Simulation summary

Task: estimate the DFT (LDA) result for substitutional niobium on the germanium site (Nb_Ge) in stannite-type Cu2GeS4Zn (1 in 5).
Answer: net magnetic moment of the simulation cell (spin only) 0.926 μB and highest spin moment of any atom 0.610 μB

Task: estimate the r2SCAN+rVV10 result for A15 AuTi3.
Answer: density of states within about 0.4 eV of the Fermi energy 0.982 states/eV per atom

Q: What does SOGGA give for cubic Br6Cs2Ta(110) surface (Fm-3m, cubic) (7.5 Å film) (remark: doubtful: it includes the strain energy of another functional's geometry)?
A: The E_surf is 0.1 J/m².

Q: What does HISS give for substitutional bismuth on the sulfur site (Bi_S) (next to 2 Co, 1 Cr and 1 Mg) in orthorhombic CoCrMgS4 (Imma, orthorhombic) (1 in 16)?
A: The theoretical largest eigenvalue gap in the neighborhood of the Fermi level is 0.924 eV, the theoretical HOMO-LUMO gap is 0.924 eV, the net magnetic moment of the simulation cell (spin only) is 13 μB and the highest spin moment of any atom is 3.175 μB.

Task: estimate the DFT (PBEsol) result for trigonal AgAlCo2(11-20) surface (P3m1, trigonal) (8.1 Å film).
Answer: density of states within about 0.2 eV of the Fermi energy 0.844 states/eV per atom, spin polarization near the Fermi level -44.96 % and highest spin moment of any atom 1.822 μB

Q: What does LAK give for the (010) surface of LaSbP2 (Cm) (15.9 Å film) (remark: doubtful: it includes the strain energy of another functional's geometry)?
A: The E_surf is 0.7 J/m².

Q: What does DFT (PBEsol) give for trigonal CoIr2Sc3(10-10) surface (P-3m1, trigonal) (7.7 Å film)?
A: The magnetic moment per atom is 0.0 μB per atom.

Task: estimate the HISS result for tetragonal ordered Hf0.2Zr0.8Zn (P4/mmm, tetragonal).
Answer: density of states within about 0.2 eV of the Fermi energy 0.184 states/eV per atom

Task: estimate the DFT (PBEsol) result for monoclinic Ag4Ba3Sn2 (C2/m, monoclinic).
Answer: lowest zone-center optical phonon frequency (negative if imaginary) 33.36 cm⁻¹

Q: What does DFT (r2SCAN) give for a substitutional aluminum impurity (Al_Fe) in bcc Fe (Im-3m, cubic) (1 in 32) (remark: doubtful: it includes the strain energy of another functional's geometry)?
A: The energy of substitution is -1.0 eV.

Q: What does DFT (PBEsol) give for cubic CuGaHf2(110) surface (Fm-3m, cubic) (9.2 Å film)?
A: The density of states within about 0.2 eV of the Fermi energy is 0.867 states/eV per atom.

Task: estimate the DFT (PBEsol) result for monoclinic Cu2O4SiZn(010) surface (C2/m, monoclinic) (4.2 Å film).
Answer: CBM depth below vacuum 4.6 eV